Simulation summary

When Ga transport along the Σ7 symmetric tilt grain boundary of fcc Al (boundary plane (321), tilt axis [-111]) is calculated with r²SCAN (remark: this method missed its lab check), the relative energy of substitutional Ga, referenced to the most stable Ga state there is 0.00 eV, the energy of the Ga_Al–V_Al pair relative to the most stable Ga state there is 0.33 eV and the relative energy of the Ga interstitial or interstitialcy, referenced to the most stable Ga state there is 0.35 eV. We ran r²SCAN on Ga diffusion along the Σ9 (221)[1-10] symmetric tilt grain boundary in fcc Au (remark: this method missed its lab check) and found that its relative energy of substitutional Ga, referenced to the most stable Ga state there is 0.00 eV, its energy of the Ga_Au–V_Au pair relative to the most stable Ga state there is 0.34 eV and its relative energy of the Ga interstitial or interstitialcy, referenced to the most stable Ga state there is 0.14 eV.